Crystal, Case, Method, Remark, Result
amorphous Ta₂O₅ bearing 4.7 OH groups per square nanometer, "Ta atom (in C12H29N3Ta; bonded to 3 N, and to 2 O of the surface) of the adsorbed product of the step O-H* + Ta(NtBu)(NEt2)3 → O-Ta(NtBu)(NEt2)2* + HNEt2, surface concentration Γ = 0.79 nm⁻²", r2SCAN ΔSCF on r2SCAN+rVV10 geometries, "its lab check passed, but had no case like this; one small patch, and a learned potential made the glass; the surface is metastable, as it has a lower form; the product may have lower forms; less sure for a transition metal in a compound", ΔE_B(Ta 4f7/2) relative to the substrate line -2.74 eV; Ta 4f7/2 initial-state shift vs. the substrate line -2.78 eV; final-state contribution to the Ta 4f7/2 core-level shift relative to the substrate peak 0.04 eV
clean anatase TiO₂(101), "Ta atom (in C8H24N4Ta; bonded to 4 N, and to 3 O of the surface) of the adsorbed product of the step Ta(NMe2)5 → Ta(NMe2)4* + NMe2*, surface concentration Γ = 0.86 nm⁻²", HSE06 ΔSCF on r2SCAN+rVV10 geometries, not checked against measurements; the product may have lower forms; less sure for a transition metal in a compound, core-level Ta 4f7/2 binding-energy shift relative to Ta bonded to 5 N in gaseous Ta(NMe2)5 2.27 eV
β-Si3N4(0001) with 6.0 NH2 and 6.0 NH per nm², "Ta atom (in Cl4Ta; bonded to 4 Cl, and to N of the surface) of the adsorbed product of the step N-H* + TaCl5 → N-TaCl4* + HCl, coverage 0.67 per nm²", HSE06 ΔSCF on r2SCAN+rVV10 geometries, not checked against measurements; the product may have lower forms; less sure for a transition metal in a compound, XPS chemical shift of Ta 4f7/2 vs. Ta bonded to 5 Cl in TaCl₅(g) -4.55 eV